HSE06 run on tetragonal Au1 C2 K1 (space group #131) (remark: doubtful) finished: hole conductivity effective mass (directional harmonic mean) = 0.756 m0
PBEsol run on tetragonal Li3 O4 P1 (space group #121) finished: average electron effective mass = 0.61 m0
r2SCAN run on triclinic O11 Sr4 Zr4 (space group #1), Ta replacing Zr (TaZr) (site 4 of 4), on 1 of 8 sublattice sites (remark: doubtful: the moment doesn't fit the electron count, so bands are partly filled on this k-mesh) finished: net μ_spin per cell = 0.629 Bohr magnetons, maximum spin magnetic moment on a single atom = 0.117 Bohr magnetons
HSE06 run on tetragonal Mg5 Y1 (space group #123), (101) slab, 13.3 Å thick film finished: calculated Eg = 0.0 eV
Stillinger-Weber (force field) run on monoclinic ordered Cd₀.₆Zn₀.₄Te (space group #8) finished: G_VRH = 20.34 GPa, E_VRH = 53.33 GPa, maximum zone-centre phonon frequency ω_max of the modelled cell = 265.4 cm-1, νH = 0.311, polycrystalline longitudinal sound velocity = 3.574 km/s, polycrystalline shear wave velocity = 1.871 km/s
r2SCAN run on shandite-type Ni₃In₂Se₂, Al replacing Ni (AlNi), on 1 of 12 sublattice sites finished: electronic density of states near the Fermi level (within about 0.4 eV) = 0.427 states/eV per atom
MS-B86bl run on trigonal Au3 In3 Ni3 Pd1 (space group #156), neutral Au monovacancy (VAu) (next to 3 Au, 3 In and 5 Ni), supercell of 30 atoms finished: electronic density of states near the Fermi level (within about 0.4 eV) = 0.588 states/eV per atom
PBEsol run on monoclinic Sn2 Te5 (space group #12), (010) slab, 4.3 Å thick film finished: E_surf = 0.3 J/m2
r2SCAN run on Mg4AgGa5 (space group P4/mmm), (101) surface, 11.9 Å film (remark: doubtful: the cells may differ in a second way, such as a distortion that only some of them made, so their differences needn't come from the stated change) finished: vacuum work function = 3.8 eV
PET-OMAD-S (machine-learned potential) run on cubic B3 N6 Na1 Pb4 (space group #229) finished: νH = 0.230, polycrystalline longitudinal sound velocity = 4.346 km/s, polycrystalline shear wave velocity = 2.573 km/s, Debye temperature from elastic constants = 343.2 K
PBEsol run on tetragonal C2 Si2 U3 (space group #139) finished: electronic density of states near the Fermi level (within about 0.4 eV) = 1.515 states/eV per atom, spin polarisation in the vicinity of the Fermi level = 43.44 %, maximum spin magnetic moment on a single atom = 1.241 Bohr magnetons
PET-OMAD-S (machine-learned potential) run on PtTe2 (space group P-3m1), Re substituting for Pt, 1 in 9 finished: substitutional energy = 2.2 eV
PBEsol run on Bi2 Ga1 In6, (001)-oriented film, around 8 Å in thickness, indices relative to the ordered structure's axes, outermost In exchanged for Hg (remark: doubtful) finished: electronic density of states near the Fermi level (within about 0.2 eV) = 0.491 states/eV per atom
PBEsol+U run on 2H-CuAlO2 (space group P63/mmc) finished: calculated max. energy gap near EF = 2.407 eV, calculated ε(lowest unoccupied) − ε(highest occupied) = 2.407 eV
r2SCAN run on hexagonal Ga3 O1 Zr5 (space group #193), Pb replacing Zr (PbZr) (17-fold site), on 1 of 20 sublattice sites finished: electronic density of states near the Fermi level (within about 0.4 eV) = 0.561 states/eV per atom
r2SCAN+D3(BJ) run on monoclinic B2 O9 S2 (space group #5), nanosheet, 3-layer slab finished: ionization potential = 9.9 eV
optPBE-vdW run on orthorhombic Ir1 Mo2 Rh1 (space group #25) finished: electronic density of states near the Fermi level (within about 0.4 eV) = 0.778 states/eV per atom
MS-PBEl run on tetragonal Ag1 Al1 Cu2 (space group #99), neutral Al monovacancy (VAl), 32-site supercell, all Δμ = 0 relative to the elemental phases (remark: doubtful: it includes the strain energy of another functional's geometry) finished: formation energy E_f = 1.4 eV
r2SCAN+SOC run on orthorhombic Al1 As1 Ga1 N1 (space group #17), Se replacing As (SeAs), on 1 of 8 sublattice sites finished: electronic density of states near the Fermi level (within about 0.4 eV) = 0.067 states/eV per atom
PBEsol run on tetragonal Co2 Fe1 Ni2 Pd2 Pt3 (space group #107) finished: volume = 13 Å³/atom
HSE06 run on F2 O1 Re1, nanosheet (remark: doubtful: the k-points may have missed a band edge, or a crossing of bands) finished: CBM depth below vacuum = 7.3 eV
r2SCAN run on CaZnAl, (100) film, about 9 Å thick (on the ordered crystal's own axes) finished: vacuum work function = 3.7 eV
MACE-MPA-0 (machine-learned potential) run on orthorhombic ordered Na₂AgP₀.₅Sb₀.₅ (space group #38), Ge replacing Sb (GeSb), on 1 of 4 sublattice sites finished: substitutional energy = 1.1 eV
r2SCAN run on Ta6Ru7 (space group R-3m), (10-11) surface, 8.7 Å film finished: E_surf = 2.7 J/m2